Calculated properties

With PET-OMAD-S (machine-learned potential), we obtain for ordered In$_{0.5}$Ga$_{0.25}$Al$_{0.25}$O in P-31m (-1% biaxial strain parallel to (0001)) a volume per atom of 12.1 Å³/atom.
Calculations on ordered In$_{0.2}$Ga$_{0.8}$N in R3m (-1.5% biaxial strain parallel to (0001)) with DFT (PBEsol) yield a volume per atom of 12.1 Å³/atom.
With MACE-MPA-0 (machine-learned potential), we obtain for Hf2ZrTiO8 in Pm a volume per atom of 11.6 Å³/atom.
With PET-MAD-S 1.6 (machine-learned potential), we obtain for Be$_2$Zn$_3$S$_4$Se in R3m a volume per atom of 18.1 Å³/atom.